When the reaction O-[C4H12NSi]* + MoF6 → O-MoF5* + [C4H12NSi]F at a full inhibitor layer of bis(dimethylamino)dimethylsilane (bound by SiMe2(NMe2)2 + H* → SiC4H12N* + C2H7N; 2.1 per nm²) on amorphous SiO2 surface with an OH density of 4.1 nm⁻² (1.45 nm² slab cell, gas phase at 10 Pa) is calculated with transition-state theory on optB88-vdW//r²SCAN+rVV10 (remark: not checked against measurements; its electronic state is in doubt; one patch of a glass that a learned potential made; the slab has a lower form; with estimated vibrations), the base-10 logarithm of the per-site net rate in s⁻¹ at 250 °C, assuming no competing reactions is -13.6, the base-10 logarithm of the per-site net rate in s⁻¹ at 400 °C, assuming no competing reactions is -10.7 and the base-10 logarithm of the per-site net rate in s⁻¹ at 550 °C, assuming no competing reactions is -8.8.
We ran transition-state theory on rev-vdW-DF2//r²SCAN+rVV10 on the reaction RuCpEt(CO)2 → C9H9O2Ru* + H* (by C-H scission; RuCpEt(CO)2 = dicarbonyl(cyclopentadienyl)(ethyl)ruthenium) at a full inhibitor layer of acetylacetone (enol) (bound by Hacac → C5H7O2* + ½ H2; 2.5 per nm²) on clean Ru(0001) surface (1.57 nm² slab cell, gas phase at 10 Pa) (remark: not checked against measurements; assumes that the H is carried off; the inhibitors move aside, over an unknown barrier; with estimated vibrations) and found that its base-10 logarithm of the per-site net rate in s⁻¹ at 150 °C, assuming no competing reactions is -9.3, its base-10 logarithm of the per-site net rate in s⁻¹ at 250 °C, assuming no competing reactions is -8.1 and its base-10 logarithm of the per-site net rate in s⁻¹ at 350 °C, assuming no competing reactions is -7.2.
When the reaction O-H* + Ru(tmm)(CO)3 → O-Ru(CO)3(tmm·H)* (Ru(tmm)(CO)3 = tricarbonyl(trimethylenemethane)ruthenium) at a full inhibitor layer of acetic acid (bound by AcOH + OH* → C2H3O2* + H2O; 5.4 per nm²), less one molecule per cell, on amorphous Al2O3 surface with an OH density of 7.2 nm⁻² (1.11 nm² slab cell, gas phase at 10 Pa) is calculated with transition-state theory on HSE06-D3(BJ)//r²SCAN+rVV10 (remark: not checked against measurements; one patch of a glass that a learned potential made; the product can fall back, so it assumes a further step that takes 1 s; the reference layer relaxed to a lower form; the slab has a lower form; with estimated vibrations), the base-10 logarithm of the per-site net rate in s⁻¹ at 150 °C, assuming no competing reactions is -26.8, the base-10 logarithm of the per-site net rate in s⁻¹ at 250 °C, assuming no competing reactions is -24.4 and the base-10 logarithm of the per-site net rate in s⁻¹ at 350 °C, assuming no competing reactions is -22.7.
When the reaction O-H* + Ru(EtCp)2 → O-Ru(EtCp)* + EtCpH (Ru(EtCp)2 = bis(ethylcyclopentadienyl)ruthenium) at a full inhibitor layer of acetylacetone (enol) (bound by Hacac + OH* → C5H7O2* + H2O; 3.3 per nm²) on amorphous HfO2 surface with an OH density of 6.7 nm⁻² (1.19 nm² slab cell, gas phase at 10 Pa) is calculated with transition-state theory on ωB97M-V//r²SCAN+rVV10 (remark: not checked against measurements; a higher saddle may lie on the way; a surface atom is drawn up, over an unknown barrier; an unconfirmed saddle; crowded by its periodic images; one patch of a glass that a learned potential made; with estimated vibrations), the base-10 logarithm of the per-site net rate in s⁻¹ at 150 °C, assuming no competing reactions is -51.2, the base-10 logarithm of the per-site net rate in s⁻¹ at 250 °C, assuming no competing reactions is -41.7 and the base-10 logarithm of the per-site net rate in s⁻¹ at 350 °C, assuming no competing reactions is -35.3.
When the reaction OH* + Hacac → acac* + H2O (Hacac = acetylacetone (enol)) on β-Si3N4(0001) with 6.0 OH and 6.0 NH per nm² (1.50 nm² cell, gas at 10 Pa) is calculated with transition-state theory on HSE06-D3(BJ)//r²SCAN+rVV10 (remark: r2SCAN+rVV10 missed its lab check on sticking probabilities; the slab has a lower form), the base-10 logarithm of the per-site net rate in s⁻¹ at 150 °C, assuming no competing reactions is -18.4, the base-10 logarithm of the per-site net rate in s⁻¹ at 250 °C, assuming no competing reactions is -15.2, the base-10 logarithm of the per-site net rate in s⁻¹ at 350 °C, assuming no competing reactions is -13.0 and the base-10 logarithm of the per-site net rate in s⁻¹ at 450 °C, assuming no competing reactions is -11.3.
When the reaction Hf(NMe2)4 → Hf(NMe2)3* + NMe2* (Hf(NMe2)4 = tetrakis(dimethylamido)hafnium) at a full inhibitor layer of 3-hexyne (bound by hexyne → C6H9* + ½ H2; 3.4 per nm²), less one molecule per cell, on clean W(110) surface (1.48 nm² slab cell, gas phase at 10 Pa) is calculated with transition-state theory on rev-vdW-DF2//r²SCAN+rVV10 (remark: not checked against measurements; the product can fall back, so it assumes a further step that takes 1 s; with estimated vibrations), the base-10 logarithm of the per-site net rate in s⁻¹ at 150 °C, assuming no competing reactions is -18.9, the base-10 logarithm of the per-site net rate in s⁻¹ at 250 °C, assuming no competing reactions is -19.1 and the base-10 logarithm of the per-site net rate in s⁻¹ at 350 °C, assuming no competing reactions is -19.2.
We ran transition-state theory on r²SCAN+rVV10 on the reaction HfCl4 → HfCl3* + Cl* on bare Cu(111) (0.88 nm² cell, gas at 10 Pa) (remark: this method missed its lab check on sticking probabilities; the product can fall back, so it assumes a further step that takes 1 s) and found that its base-10 logarithm of the per-site net rate in s⁻¹ at 150 °C, assuming no competing reactions is 0.0, its base-10 logarithm of the per-site net rate in s⁻¹ at 250 °C, assuming no competing reactions is -1.4, its base-10 logarithm of the per-site net rate in s⁻¹ at 350 °C, assuming no competing reactions is -3.1 and its base-10 logarithm of the per-site net rate in s⁻¹ at 450 °C, assuming no competing reactions is -4.3.
When the reaction Ru(PhEt)(Et-chd) → Ru(PhEt)* + Et-chd* (Ru(PhEt)(Et-chd) = (1-ethyl-1,4-cyclohexadiene)(ethylbenzene)ruthenium) at a full inhibitor layer of aniline (bound by aniline → C6H6N* + ½ H2; 4.5 per nm²) on pristine TiN(100) (1.78 nm² slab cell, gas phase at 10 Pa) is calculated with transition-state theory on optB88-vdW//r²SCAN+rVV10 (remark: not checked against measurements; a structure isn't fully relaxed; a surface atom is drawn up, over an unknown barrier; from a constrained structure, not a true saddle; its electronic state is in doubt; the final products' energy is unknown; with estimated vibrations), the base-10 logarithm of the per-site net rate in s⁻¹ at 150 °C, assuming no competing reactions is -64.8, the base-10 logarithm of the per-site net rate in s⁻¹ at 250 °C, assuming no competing reactions is -52.7 and the base-10 logarithm of the per-site net rate in s⁻¹ at 350 °C, assuming no competing reactions is -44.4.